Calculated properties

## As1 F1 O1 (space group P2_1), P1 starting geometry
rev-vdW-DF2 results
bulk modulus: 15 GPa

## ZrTi2C3 (space group Immm)
DFT (r2SCAN) results
lattice parameter a: 3.161 angstrom
length of lattice vector b: 4.488 angstrom
c-axis length: 9.473 angstrom
ρ_calc: 5.511 g/cm3
average nearest-neighbor distance: 2.197 angstrom
minimum distance from Ti to its nearest neighbors: 2.175 angstrom

## Cr1 Ni9 Sc2 (space group P4/mmm), [001] axis strained uniaxially by +1.5%
PET-OMat-S (machine-learned potential) results
E_strained − E_unstrained: 1.186 meV atom⁻¹
longitudinal stress in uniaxial tension (+) or compression (−): 2.146 GPa

## Ba3 O9 Y4 (space group R3)
DFT-PBEsol results
direction-averaged hole mass m_h (harmonic mean): 1.148 m₀

## Cl3 Cs1 Li2 (space group P-4m2), in the CsLi2Br3 lattice
DFT (r2SCAN) results
theoretical E_g^dir: 5.565 eV

## Mg4 S1 Se3 (space group Amm2), biaxially strained by +2.4% in the (001) plane
DFT-PBEsol results
conduction-band effective mass: 0.20 m₀

## Al1 Pd2 Pt1 (space group Fmmm)
optB86b-vdW results
DOS within ~0.4 eV of E_F: 0.588 states/eV per atom

## Ca1 Ga2 Se2 Te2 (space group Cccm), biaxially strained by +3.6% in the (001) plane
DFT-PBEsol results
conduction-band effective mass: 0.34 m₀